We ran DD-PBE0 on HSE06 geometries on aluminum-site molybdenum in wurtzite AlN in P6₃mc (charge +1, spin 1, about C3v symmetry, nucleus: N with 3 Al at 1.91 Å and 1 Mo at 2.06 Å, 2.06 Å from the atom with the most spin) and found that its isotropic part of the nitrogen-14 hyperfine tensor is -2.17 MHz, its dipolar hyperfine coupling T of ¹⁴N (A∥ = A_iso + 2T) is -1.18 MHz, its ¹⁴N quadrupole coupling constant e²qQ/h is 0.79 MHz and its Voronoi spin population of the atom is 0.082 electrons.